First-principles data

[r²SCAN+rVV10] Pd2PtAl3 (space group P4/mmm): ΔHf = -0.92 eV per atom
[HSE06] Al6GaN3As4 (space group R3m) (remark: doubtful: it includes the strain energy of another functional's geometry): ΔHf = -0.47 eV per atom
[LDA] Lu2Mn3NiGe4 (space group C222) (remark: doubtful: it includes the strain energy of another functional's geometry): ΔHf = -0.47 eV per atom
[r2SCAN] PdCuPO (space group P4/nmm): ΔHf = -0.35 eV per atom
[LDA] Ga2SnPbSe2 (space group R3m) (remark: doubtful: it includes the strain energy of another functional's geometry): ΔHf = -0.19 eV per atom
[HSE06+D3(BJ)] SbN2SeS (space group C2/m): ΔHf = -0.08 eV per atom
[r2SCAN] Y2Pt6B (space group Fm-3m): ΔHf = -1.05 eV per atom
[r²SCAN+SOC] Y2CuAl3 (space group Cm): ΔHf = -0.51 eV per atom
[LDA] Rb3SbTe3 (space group R3m): ΔHf = -0.74 eV per atom
[LDA] In2Al2N3As (space group Pmm2) (remark: doubtful: it includes the strain energy of another functional's geometry): ΔHf = -0.58 eV per atom
[WC] SrPbS2 (space group P4/mmm): ΔHf = -1.53 eV per atom
[PBEsol] Zr2PdPt3Al2 (space group P3m1): ΔHf = -1.08 eV per atom
[TPSS] VWIr2 (space group Cmmm): ΔHf = -0.38 eV per atom
[MS1] Sr2BaCd (space group P4mm): ΔHf = -0.18 eV per atom
[rVV10] AsP7 (space group P1): ΔHf = 0.02 eV per atom
[r²SCAN+SOC] BaIn2P2 (space group P63/mmc) (remark: doubtful: it includes the strain energy of another functional's geometry): ΔHf = -0.77 eV per atom